{"formula": "NiRhSb6", "sg": "C2/m", "xc": "r²SCAN+rVV10", "5p orbital population per Sb atom (occupied states)": 3.2, "occupied Sb 5p band centre relative to E_F [eV]": -3.65}
{"formula": "In9Ga2Bi", "sg": "P4/mmm", "xc": "r2SCAN", "5s orbital population per In atom (occupied states)": 1.3, "occupied In 5s band centre relative to E_F [eV]": -4.45, "5p orbital population per In atom (occupied states)": 1.7, "occupied In 5p band centre relative to E_F [eV]": -3.76, "4s orbital population per Ga atom (occupied states)": 1.4, "occupied Ga 4s band centre relative to E_F [eV]": -4.90}
{"formula": "K3N3Os", "sg": "Cmcm", "xc": "r2SCAN", "3p orbital population per K atom (occupied states)": 6.0, "barycentre of the filled part of the K 3p band referenced to the valence band edge E_v [eV]": -13.09, "5d orbital population per Os atom (occupied states)": 5.4, "barycentre of the filled part of the Os 5d band referenced to the valence band edge E_v [eV]": -3.38, "2p orbital population per N atom (occupied states)": 4.1, "barycentre of the filled part of the N 2p band referenced to the valence band edge E_v [eV]": -1.80}
{"formula": "Ge6Nb2Ti", "sg": "C222", "xc": "r2SCAN", "4p orbital population per Ge atom (occupied states)": 2.7, "occupied Ge 4p band centre relative to E_F [eV]": -3.90}
{"formula": "NiRhTe4", "sg": "P2/m", "xc": "r²SCAN+rVV10", "3d orbital population per Ni atom (occupied states)": 8.8, "occupied Ni 3d band centre relative to E_F [eV]": -2.43, "4d orbital population per Rh atom (occupied states)": 8.4, "occupied Rh 4d band centre relative to E_F [eV]": -2.77, "5s orbital population per Te atom (occupied states)": 1.9, "occupied Te 5s band centre relative to E_F [eV]": -11.63}
{"formula": "AgO8P2Pt", "sg": "P-1", "xc": "r2SCAN", "2p orbital population per O atom (occupied states)": 4.9, "occupied O 2p band centre relative to E_F [eV]": -3.65}
{"formula": "CaScSe4Y2", "sg": "P2/m", "xc": "r2SCAN", "4d orbital population per Y atom (occupied states)": 2.2, "3d orbital population per Sc atom (occupied states)": 1.9, "occupied Sc 3d band centre relative to E_F [eV]": -2.94, "4p orbital population per Se atom (occupied states)": 4.8, "occupied Se 4p band centre relative to E_F [eV]": -5.08}
{"formula": "BiIn2Se", "sg": "I41/amd", "xc": "r²SCAN+rVV10", "5s orbital population per In atom (occupied states)": 1.3, "occupied In 5s band centre relative to E_F [eV]": -4.96, "5p orbital population per In atom (occupied states)": 1.5, "6s orbital population per Bi atom (occupied states)": 1.6, "occupied Bi 6s band centre relative to E_F [eV]": -10.95, "6p orbital population per Bi atom (occupied states)": 3.3}
{"formula": "C10H10Cl2CuN2", "sg": "P21/c", "xc": "r²SCAN+rVV10", "2p orbital population per N atom (occupied states)": 3.6, "barycentre of the filled part of the N 2p band referenced to the valence band edge E_v [eV]": -5.37, "1s orbital population per H atom (occupied states)": 0.7, "barycentre of the filled part of the H 1s band referenced to the valence band edge E_v [eV]": -6.48, "3d orbital population per Cu atom (occupied states)": 9.3, "barycentre of the filled part of the Cu 3d band referenced to the valence band edge E_v [eV]": -2.12}
{"formula": "Al2AuBaMg", "sg": "Imm2", "xc": "r2SCAN", "5p orbital population per Ba atom (occupied states)": 6.0, "occupied Ba 5p band centre relative to E_F [eV]": -13.46, "5d orbital population per Au atom (occupied states)": 9.7, "occupied Au 5d band centre relative to E_F [eV]": -4.96, "3p orbital population per Al atom (occupied states)": 2.8, "occupied Al 3p band centre relative to E_F [eV]": -2.23}
{"formula": "AcBa2F8Rb", "sg": "I-4m2", "xc": "r2SCAN", "5f orbital population per Ac atom (occupied states)": 0.4, "barycentre of the filled part of the Ac 5f band referenced to the valence band edge E_v [eV]": -0.73, "2p orbital population per F atom (occupied states)": 5.7, "barycentre of the filled part of the F 2p band referenced to the valence band edge E_v [eV]": -0.66}
{"formula": "C9H12F9OP", "sg": "R3c", "xc": "r²SCAN+rVV10", "2p orbital population per C atom (occupied states)": 2.6, "barycentre of the filled part of the C 2p band referenced to the valence band edge E_v [eV]": -4.85, "1s orbital population per H atom (occupied states)": 0.7, "barycentre of the filled part of the H 1s band referenced to the valence band edge E_v [eV]": -4.73, "3p orbital population per P atom (occupied states)": 1.9, "barycentre of the filled part of the P 3p band referenced to the valence band edge E_v [eV]": -4.41}
{"formula": "InMg2Rh3", "sg": "Cmmm", "xc": "r2SCAN", "4d orbital population per Rh atom (occupied states)": 8.7, "occupied Rh 4d band centre relative to E_F [eV]": -1.85, "5s orbital population per In atom (occupied states)": 1.1, "occupied In 5s band centre relative to E_F [eV]": -6.29, "5p orbital population per In atom (occupied states)": 2.3, "occupied In 5p band centre relative to E_F [eV]": -3.32}
{"formula": "AuBa4Br2Ir", "sg": "P2/m", "xc": "r²SCAN+rVV10", "4p orbital population per Br atom (occupied states)": 5.8, "occupied Br 4p band centre relative to E_F [eV]": -5.32}
{"formula": "Br2Cl4HfK2", "sg": "C2/m", "xc": "r²SCAN+rVV10", "3p orbital population per K atom (occupied states)": 6.0, "barycentre of the filled part of the K 3p band referenced to the valence band edge E_v [eV]": -11.65, "5d orbital population per Hf atom (occupied states)": 2.5, "4p orbital population per Br atom (occupied states)": 5.5, "barycentre of the filled part of the Br 4p band referenced to the valence band edge E_v [eV]": -0.93, "3p orbital population per Cl atom (occupied states)": 5.5}
{"formula": "Ag2Cl8CsSn", "sg": "P-1", "xc": "r²SCAN+rVV10", "5p orbital population per Cs atom (occupied states)": 6.0, "barycentre of the filled part of the Cs 5p band referenced to the valence band edge E_v [eV]": -6.74, "4d orbital population per Ag atom (occupied states)": 9.7, "barycentre of the filled part of the Ag 4d band referenced to the valence band edge E_v [eV]": -2.58, "5s orbital population per Sn atom (occupied states)": 1.1, "barycentre of the filled part of the Sn 5s band referenced to the valence band edge E_v [eV]": -8.82}
{"formula": "AlCCa", "sg": "R-3m", "xc": "r²SCAN+rVV10", "3p orbital population per Al atom (occupied states)": 1.7, "2p orbital population per C atom (occupied states)": 3.9, "occupied C 2p band centre relative to E_F [eV]": -3.84}
{"formula": "AgAl6", "sg": "R-3", "xc": "r2SCAN", "4d orbital population per Ag atom (occupied states)": 9.7, "occupied Ag 4d band centre relative to E_F [eV]": -6.13, "3p orbital population per Al atom (occupied states)": 2.1, "occupied Al 3p band centre relative to E_F [eV]": -4.51}
{"formula": "As3BaNi3", "sg": "Pm-3n", "xc": "r2SCAN", "4p orbital population per As atom (occupied states)": 3.9, "occupied As 4p band centre relative to E_F [eV]": -3.43}
{"formula": "Cu4Ge3Y2Zn", "sg": "P-4m2", "xc": "r2SCAN", "4s orbital population per Ge atom (occupied states)": 1.5, "occupied Ge 4s band centre relative to E_F [eV]": -9.15, "4p orbital population per Ge atom (occupied states)": 3.5, "occupied Ge 4p band centre relative to E_F [eV]": -3.24}
{"formula": "VPd12Bi3", "sg": "P4/mmm", "xc": "r2SCAN", "6p orbital population per Bi atom (occupied states)": 3.0, "occupied Bi 6p band centre relative to E_F [eV]": -4.71}
{"formula": "GeLa2Pd6", "sg": "C2/m", "xc": "r2SCAN", "5d orbital population per La atom (occupied states)": 2.0, "occupied La 5d band centre relative to E_F [eV]": -2.97, "4f orbital population per La atom (occupied states)": 0.2, "occupied La 4f band centre relative to E_F [eV]": -2.56, "4d orbital population per Pd atom (occupied states)": 9.3, "occupied Pd 4d band centre relative to E_F [eV]": -3.19}
{"formula": "BiPd5", "sg": "Cmme", "xc": "r2SCAN", "4d orbital population per Pd atom (occupied states)": 9.4, "occupied Pd 4d band centre relative to E_F [eV]": -2.51, "6s orbital population per Bi atom (occupied states)": 1.7, "occupied Bi 6s band centre relative to E_F [eV]": -11.50, "6p orbital population per Bi atom (occupied states)": 3.0, "occupied Bi 6p band centre relative to E_F [eV]": -4.48}
{"formula": "Au2BiDy5", "sg": "I4/mcm", "xc": "r2SCAN", "5d orbital population per Dy atom (occupied states)": 2.1, "occupied Dy 5d band centre relative to E_F [eV]": -1.87, "5d orbital population per Au atom (occupied states)": 9.5, "occupied Au 5d band centre relative to E_F [eV]": -5.20, "6s orbital population per Bi atom (occupied states)": 1.6, "occupied Bi 6s band centre relative to E_F [eV]": -11.32}